DFT results

[HSE06] W3Ge in P4/mmm, tetragonal, on the lattice of V3Ge: density of states within about 0.2 eV of the Fermi level = 0.436 states/eV per atom, mean Fermi velocity = 7.021 10⁵ m/s
[r2SCAN+SOC] PtCuS2 in Pmna, orthorhombic: density of states within about 0.2 eV of the Fermi level = 0.311 states/eV per atom
[PBEsol+SOC] Sc3Cu2Zn in P4/mmm, tetragonal: density of states within about 0.2 eV of the Fermi level = 0.759 states/eV per atom
[r2SCAN-L] Ti2AlN in P63/mmc: density of states within about 0.2 eV of the Fermi level = 0.468 states/eV per atom